Computed values

Task: estimate the r2SCAN+rVV10 result for AlN(10-10) (initially clean) + 3.2 HF(ads) per nm² (simulation cell with a 0.93 nm² cross-section parallel to the surface).
Answer: Q_Bader (mean, before modification) of surface Al that ends up bonded to 1 added F 2.43 e, mean Bader charge of surface Al bonded to 1 added F, after modification 2.54 e, dbb(Al–N), mean over intact back bonds, before modification, surface Al bonded to 1 added F 1.810 angstrom and mean Al–N back-bond length after modification, intact back bonds of surface Al bonded to 1 added F 1.886 angstrom